1. hydroxylated monoclinic HfO2(-111), with 2.3 terminal OH and 2.3 bridging OH per nm², band of the O-H stretch of hydrogen-bonded OH bonded to two Hf (the lower in wavenumber of 2 such; one mode per cell) at the reacting site after the step O-H* + MoOCl4 → O-MoOCl3* + HCl, 1.3 nm² cell: rev-vdW-DF2 (remark: such values missed their lab check in r2SCAN+rVV10; other bonds also changed, which the equation doesn't show; the product may have lower forms) vibrational frequency in the harmonic approximation 3229 1/cm
2. polar orthorhombic (Pca21) Hf0.5Zr0.5O2 with Al on 6.25% of the cation sites and Cl on 3.12% of the anion sites, at zero stress, one Hf15Zr15Al2O62Cl2 SQS realization, spatially uniform switching, roles of polar and spacer layers exchanged: GGA-PBEsol (remark: the same calculation in r2SCAN+rVV10 missed its lab check; real films switch at far lower fields) ideal coercive field from the steepest point of the switching energy profile, forward 9.7 MV/cm, intrinsic coercive field for backward switching, from the steepest slope of the energy path 2.4 MV/cm
3. amorphous In-Ga-O with In:Ga = 1:2, O atom (bonded to 1 In and 2 Ga; 2.32 Å from the defect) at an O vacancy with one H 3.6 Å away (charge -1; as H on metal; the missing O was bonded to 1 In and 2 Ga; the metals nearest to the vacant site are In at 1.5 Å, Ga at 1.7 Å, In at 2.5 Å, Ga at 3.0 Å and Ga at 3.3 Å): r²SCAN (remark: not checked against measurements; a learned potential made the glass; metals trap two of the electrons, and in HSE06 such forms are almost never as stable as charge +1; without the cell's charged background, about 0.2 eV higher per unit of positive charge; with the core hole its sign may differ) initial-state O 1s core-level binding energy shift relative to the O average in the defect-free film -0.20 eV, O 1s binding energy shift in the initial-state approximation, relative to the same atom without the defect -0.14 eV
4. clean Si(100)-p(2×2) surface with asymmetric dimers, C atom (bonded to 2 H, N and C; C-N 1.46 Å, C-C 1.53 Å; one of 2 alike) of intact adsorbed Hf(NEtMe)4, adsorbed at an areal density of 0.42/nm²: HSE06 ΔSCF on r2SCAN+rVV10 geometries (remark: its lab check passed, but had no case like this) BE(C 1s) relative to E_vac of the surface prior to adsorption (single-line experimental calibration) 290.57 eV
5. Int-1 in the solution-phase oxidation of the In-N bond in the InN model In(OH)2(H2O)-NH2 by Br2 in water, 3 further explicit waters, etchant at 1 mol/L, multistep oxidation; at this point: with the bond whole and no new group other than water on the metal: ωB97M-V/SMD//B3LYP-D4 Wiberg bond order (WBO) of the indium–nitrogen bond to the leaving group 0.34
6. pre-reaction complex of the gas-phase protolysis MoF5 + (CH3)2NNH2 → Mo(CH3N(CH3)NH)F4 + HF, spin-1/2 state: r2SCAN-D4//ωB97X-D3(BJ) (remark: not checked against measurements) H − H(separated reactants) at 298 K -148.3 kJ mol⁻¹
7. Si2N2O in the amorphous state, reaction Si-N + HCl → Si-Cl + H-N of one molecule with one Si-N bond, reaction at one 1.87 Å bond selected for a low product state, where the attacked Si has 1 O and 3 N ligands and the departing N binds 3 Si at 89° and 153° to that bond: r2SCAN+rVV10 (remark: this method missed its lab check on reaction energies; a learned potential made the glass) reaction energy ΔE referenced to the isolated molecule and the bare glass, negative if favorable -1.31 eV
8. hafnon (HfSiO4), Ge substitutional on Hf (GeHf), charge +1, spin 1/2, about C1 symmetry, nucleus: O with 1 Si at 1.57 Å and 1 Hf at 2.08 Å, 2.56 Å from the atom with the most spin: HSE ¹⁷O isotropic hyperfine coupling constant -10.4 MHz, axial component of the ¹⁷O hyperfine tensor, (A∥ − A_iso)/2 -13.3 MHz, Voronoi spin population of the atom 0.076 electrons, s-orbital spin population in the atom's PAW sphere 0.002 electrons, l = 1 component of the spin population in the atom's PAW sphere 0.068 electrons
9. amorphous In-Zn-O with In:Zn = 5:1, In atom (bonded to 5 O at 2.03 to 2.36 Å), melt-quench model no. 5, without defects: r2SCAN with semicore states (remark: such values missed their lab check, which had only other elements; a learned potential made the glass) indium-115 quadrupolar coupling C_Q -232 MHz
10. gaseous RuH(cymene)F, cymene: p-cymene: ωB97X-D3(BJ) dipole moment 5.84 D
11. clean Y2O3(111), bixbyite (D5_3) structure, reaction YCl3* + N2H4(g) → YCl3(N2H4)* at a top Y atom (originally bonded to 5 O), 1.94 nm² supercell: r2SCAN+rVV10 (remark: not checked against measurements; a state may be metastable) reaction energy of ligand uptake -0.63 eV
12. one Ni adatom at the A step of Re(0001), the step with a square microfacet: RPBE ΔE(terrace → step foot) -0.820 eV
13. SiCl3* dissociation into SiCl2* and Cl* on Si-terminated NiSi2(111) with 7.8 preadsorbed O atoms per nm², supercell area of 1.15 nm²: RPBE//rev-vdW-DF2 (remark: the layer has a lower arrangement that the search missed; the surface itself rearranges; counts from the reactant's rearranged layer; the search may have missed a lower arrangement of the layer; may include a further rebuilding of the surface) transition-state destabilization relative to the clean surface, both energies referenced to the gas (positive = less stable) 0.19 eV
14. otherwise clean AlN(10-10), reaction NH3(g) + C2H5* → NH2* + C2H6(g) (exchange with a surface group; the molecule's H atom bonds to the surface group's C atom, and the rest of the molecule stays on the surface) at a surface Al atom, a neighbouring N bears H, 1.23 nm² cell: r2SCAN+rVV10 (remark: not checked against measurements) intrinsic activation energy (adsorbed state to transition state) 1.55 eV, E(TS) − E(separated reactants) -0.51 eV, back-reaction barrier from the surface-bound products 1.10 eV
15. amorphous oxide with a metal composition of In:Ga:Zn = 2:3:1, Zn atom (bonded to 5 O at 1.99 to 2.23 Å), melt-quench model no. 7, without defects: LAK on r2SCAN geometries (remark: such values missed their lab check; a learned potential made the glass) ⁶⁷Zn quadrupolar coupling constant C_Q 11.3 MHz
16. gas-phase dissociative electron attachment e⁻ + AlMe2(OPh) → AlMe(OPh)⁻ + CH3: CCSD(T)//ωB97X-D3(BJ) (remark: not checked against measurements) thermochemical threshold Eth(0 K) 2.03 eV